{"formula": "Zr2VPd4As4", "sg": "Pm, No. 6", "xc": "r2SCAN", "modulus of rigidity (G) [GPa]": 54.6, "modulus of elasticity [GPa]": 144, "Poisson's ratio": 0.32, "crystallographic density D_x [g/cm3]": 8.26, "hydrostatic bulk modulus [GPa]": 129, "A_U": 0.18}
{"formula": "AgNi2F6", "sg": "P-1", "xc": "r²SCAN+U", "modulus of rigidity (G) [GPa]": 21.8, "modulus of elasticity [GPa]": 58.5, "Poisson's ratio": 0.34, "crystallographic density D_x [g/cm3]": 4.95, "hydrostatic bulk modulus [GPa]": 50.9, "A_U": 1.5}
{"formula": "CuAg9", "sg": "P4/mmm", "xc": "r2SCAN", "modulus of rigidity (G) [GPa]": 29.9, "modulus of elasticity [GPa]": 82.0, "Poisson's ratio": 0.37, "crystallographic density D_x [g/cm3]": 10.3, "hydrostatic bulk modulus [GPa]": 107, "A_U": 1.3}
{"formula": "Zr4PdAl", "sg": "I422, No. 97", "xc": "r2SCAN", "modulus of rigidity (G) [GPa]": 18.0, "modulus of elasticity [GPa]": 51.3, "Poisson's ratio": 0.43, "crystallographic density D_x [g/cm3]": 6.73, "hydrostatic bulk modulus [GPa]": 116, "A_U": 2.6}